Simulation summary

* a free-standing (010) film of 6 cation layers cut from polar orthorhombic (Pca21) Hf0.5Zr0.5O2, polar axis c, Hf and Zr in alternate planes, with 2 NH3 taken up on each face per 27 Å² cell: r2SCAN on r2SCAN+rVV10 geometries (remark: not checked against measurements; sensitive to the arrangement of H) absolute difference in E_vac between the top and bottom surfaces 0.00 eV
* slab model of the orthorhombic Pca21 HfO₂ (110) surface (free-standing, 8 cation layers), polar axis ∥ c, double-sided H₂O adsorption at 4 per 36 Å² per face: r2SCAN+rVV10 (remark: not checked against measurements; some molecules are loosely bound and turn easily; sensitive to the arrangement of H) absolute difference in E_vac between the top and bottom surfaces 0.00 eV, ionisation potential shift relative to the clean slab (measured from the bulk valence band maximum, averaged over the two faces) 0.52 eV